Simulation summary

With r²SCAN+rVV10//rev-vdW-DF2, we obtain for the surface reaction NiCl* + H* = Ni* + HCl* on the (111) facet of Ni (remark: this method puts whole depositions too far uphill) a ΔE of reaction with adsorbates at infinite separation of 1.94 eV. With RPBE//rev-vdW-DF2, we obtain for the reaction Ti(C6H6)* → Ti* + C6H6* on Al-terminated γ-TiAl(110) (remark: this method puts whole depositions too far uphill; may include the slab's own magnetism) a ΔE of reaction with adsorbates at infinite separation of 1.65 eV. With r²SCAN+rVV10//rev-vdW-DF2, we obtain for the reaction SiI2N(CH3)2* → SiIN(CH3)2* + I* on Si-terminated hexagonal MoSi2(10-11) (remark: not checked against measurements; the surface itself rearranges) a ΔE of reaction with adsorbates at infinite separation of -1.05 eV. Calculations on the reaction InCp → C5H4In* + H* (by C-H scission; InCp = (cyclopentadienyl)indium) on clean Mo(110) surface (1.12 nm² of surface per supercell) with RPBE//r²SCAN+rVV10 (remark: not checked against measurements) yield an E(adsorbed products) − E(separated reactants) of -1.45 eV. With RPBE//r²SCAN+rVV10, we obtain for the reaction Br* + H* → HBr(g) (recombinative desorption) at neighbouring atoms of two dimers in one row (Si-Br and Si-H) on otherwise bare Si(001)-(2×1) (slab model with a 2.36 nm² lateral cell) (remark: not checked against measurements; the reference surface relaxed to a lower form) an E_rxn to fully separated products of 2.07 eV. Calculations on the etch step *InF2 + HCl(g) → *InF2-Cl + H (on 1 O) (HCl splitting its H-Cl bond) on fluorinated bixbyite In2O3(111) surface with 3.4 bridging F/nm² (simulation box with 1.78 nm² in-plane area) with RPBE//r²SCAN+rVV10 (remark: not checked against measurements) yield a reaction energy from separated reactants to product of -0.62 eV. With r²SCAN+rVV10//rev-vdW-DF2, we obtain for the reaction Al(CH3)I2* → Al(CH3)I* + I* on Al-terminated θ-CuAl2(001) (remark: this method puts whole depositions too far uphill) a ΔE of reaction with adsorbates at infinite separation of -0.11 eV. With HSE06-D3(BJ)//r²SCAN+rVV10, we obtain for the reaction O-H* + RuO4 → O-RuO3(OH)* at a full inhibitor layer of acetic acid (bound by AcOH + OH* → C2H3O2* + H2O; 3.4 per nm²) on amorphous SiO2 with 4.1 OH per nm² (1.45 nm² cell) (remark: not checked against measurements; its electronic state is in doubt; one patch of a glass that a learned potential made; the slab has a lower form) an E(adsorbed products) − E(separated reactants) of 1.40 eV. Calculations on the reaction Si-CH3 + H2 → Si-H + CH4 of one molecule with one Si-CH3 bond in Si27C18O45H54 model of organosilicate glass (SiCOH) with a methyl-to-silicon ratio of 2:3 (one typical bond, r = 1.83 Å, θ(Si–C–X) = 109°/111°/112°, nearest neighbors of attacked Si: 3 O and 1 C, of leaving C: 3 H and 1 Si) with r²SCAN on r²SCAN+rVV10 geometries (remark: the same calculation in r2SCAN+rVV10 missed its lab check on reaction energies; the glass is a bond-switching model) yield a reaction energy ΔE (from the isolated molecule and bare glass, byproduct released as gas, negative if favorable) of -0.20 eV. Calculations on the reaction HfCp(NMe2)3 → Hf(C5H5)(NMe2)2* + NMe2* (opening one of the surface's Si-N bonds; HfCp(NMe2)3 = (cyclopentadienyl)tris(dimethylamido)hafnium) on amorphous Si3N4 surface with 4.3 F atoms and 4.3 NH groups per nm² (1.16 nm² of surface per supercell) with HSE06-D3(BJ)//r²SCAN+rVV10 (remark: not checked against measurements; its edge-sharing tetrahedra may be unusually reactive; one patch of a glass that a learned potential made; the slab has a lower form) yield an E(adsorbed products) − E(separated reactants) of -1.21 eV. Calculations on CCCCC* dissociation into CCCC* and C* on Ru(0001) with rev-vdW-DF2 (remark: not checked against measurements) yield a ΔE of reaction with adsorbates at infinite separation of -0.21 eV. Calculations on the reaction cyclo[CH(Si)CHCHCHCH]* → (Cp)* + Si* on Si-terminated MnP-type RhSi(011) (axes b < a < c) with RPBE//rev-vdW-DF2 (remark: not checked against measurements) yield a ΔE of reaction with adsorbates at infinite separation of -0.18 eV. Calculations on the reaction Ta(N(CH3)2)2* → Ta(N(CH3)2)* + N(CH3)2* on Al-terminated Al3Ta(110) with optB88-vdW//rev-vdW-DF2 (remark: this method puts whole depositions too far uphill) yield a ΔE of reaction with adsorbates at infinite separation of 0.32 eV. Calculations on the bond-breaking step CHCO* → CHC* + oxygen adatom on rhodium (111) with a preadsorbed CH3C density of 6.0 nm⁻² (slab area 1.01 × 10⁻¹⁴ cm² per cell) with RPBE//rev-vdW-DF2 (remark: not checked against measurements) yield a ΔE of reaction with adsorbates at infinite separation of 1.13 eV. With optB88-vdW//rev-vdW-DF2, we obtain for the elementary step SiH2* + * → SiH* + H* on Mo5Si3(110) with Si termination (remark: not checked against measurements) a ΔE of reaction with adsorbates at infinite separation of -0.24 eV. Calculations on the elementary step Ir(cyclo[CCHCHCHCH])(CO)2(ads) → Ir(CO)2(ads) + cyclo[CCHCHCHCH](ads) on the Ir(111) surface with RPBE//rev-vdW-DF2 (remark: this method puts whole depositions too far uphill) yield a ΔE of reaction with adsorbates at infinite separation of 0.53 eV. Calculations on SiHCl3* → SiCl3* + H* on Si-terminated C54-TiSi2(111) (8.8 preadsorbed Si/nm²) (slab area 1.36 × 10⁻¹⁴ cm² per cell) with optB88-vdW//rev-vdW-DF2 (remark: not checked against measurements) yield a ΔE of reaction with adsorbates at infinite separation of -0.53 eV. With optB88-vdW//rev-vdW-DF2, we obtain for the elementary step SiFCH3* → SiCH3* + F* on the Ni-terminated (100) surface of δ-Ni2Si (axes b < a < c) (remark: not checked against measurements) a ΔE of reaction with adsorbates at infinite separation of 0.29 eV. With optB88-vdW//r²SCAN+rVV10, we obtain for the reaction MoCl5 → MoCl4* + Cl* on amorphous WO3 with 4.1 OH per nm² (a model of tungsten's native oxide) (1.46 nm² cell) (remark: not checked against measurements; one patch of a glass that a learned potential made) an E(adsorbed products) − E(separated reactants) of -1.10 eV. With r²SCAN+rVV10//rev-vdW-DF2, we obtain for the elementary step Al(Me-amd)(C2H5)* → Al(C2H5)* + Me-amd* on the Al/Ir-terminated IrAl (110) facet (Me-amd: N,N'-dimethylacetamidinate) (remark: this method puts whole depositions too far uphill) a ΔE of reaction with adsorbates at infinite separation of -0.04 eV. Calculations on the reaction Al-O + H2O → Al-OH + H-O of one molecule with one Al-O bond in amorphous-phase HfAl2O5 (one scissile bond (1.71 Å, chosen for a low TS), attacked Al center bound to 4 O, leaving-group O to 2 Al and 1 Hf at 123° and 128° to the scissile bond) with PBE0-D3(BJ) on r²SCAN+rVV10 geometries (remark: the same calculation in r2SCAN+rVV10 missed its lab check on reaction energies; a learned potential made the glass; other bonds change too; the search is unsure in glasses with a metal; the attacked bond doesn't fully break) yield an energy change on reaction, starting from the free gas and the gas-free glass (negative when favoured) of 0.03 eV. With rev-vdW-DF2, we obtain for the elementary step SiIOH* + * → OH* + SiI* on tetragonal WSi2(112) with Si termination (remark: not checked against measurements) a ΔE of reaction with adsorbates at infinite separation of -0.26 eV. With rev-vdW-DF2, we obtain for the elementary step Ti(C2H5)F3* + * → Ti(C2H4)F3* + H* on Al3Ti(110) with Al termination (remark: this method puts whole depositions too far uphill) a ΔE of reaction with adsorbates at infinite separation of 0.43 eV. With r²SCAN+rVV10//rev-vdW-DF2, we obtain for COOH(ads) → COH(ads) + O(ads) on the Cu(111) surface (remark: not checked against measurements) a ΔE of reaction with adsorbates at infinite separation of 1.20 eV.